## CsN3O4 in Pca21
r2SCAN meta-GGA results
electron density-of-states effective mass: 22 m_0
300 K effective density of conduction-band states N_C: 2.6e+21 per cm³
splitting between the lowest and second-lowest conduction bands: 0.00 eV
hole eff. mass: 36 m_0
hole DOS effective mass: 19 m_0
valence band effective density of states N_v at 300 K: 2e+21 per cm³

## Cs₂Rb₄ZnFeO₅ in Cm
r²SCAN+U shifted to the HSE06 gap results
refractive index at 589 nm at 34° to the c axis: 1.89
refractive index n along [010] at λ = 589 nm: 1.89
n (λ = 589 nm, E at 36° to a): 1.92